Simulation summary

SevenNet-0 (machine-learned potential) gives Mo10CuNiAl4 in I-42m (remark: without LO-TO splitting) a highest zone-center phonon frequency of 322 cm⁻¹.
PBEsol predicts that ScGaO3 in P63/mmc (on the lattice of ScInO3) (remark: without LO-TO splitting) has a highest zone-center phonon frequency of 587 cm⁻¹.
MACE-MPA-0 (machine-learned potential) predicts that Mo5Pt4Mn in P4/mmm (remark: without LO-TO splitting) has a highest zone-center phonon frequency of 211 cm⁻¹.
SevenNet-0 (machine-learned potential) gives Ag2FeGeSe4 in Pmn21 (remark: not the ground state; without LO-TO splitting) a highest zone-center phonon frequency of 219 cm⁻¹.
rVV10 predicts that Mn3FeNi4 in P4/mmm (remark: without LO-TO splitting) has a highest zone-center phonon frequency of 266 cm⁻¹.
rVV10 gives C10H18Br2N4S2Sn in P-1 (remark: without LO-TO splitting) a highest zone-center phonon frequency of 3306 cm⁻¹.
PET-OMat-S (machine-learned potential) gives WPt5 in P4/mmm (remark: without LO-TO splitting) a highest zone-center phonon frequency of 180 cm⁻¹.
SevenNet-l3i5 (machine-learned potential) gives Ag2GeO3 in Cc (remark: without LO-TO splitting) a highest zone-center phonon frequency of 725 cm⁻¹.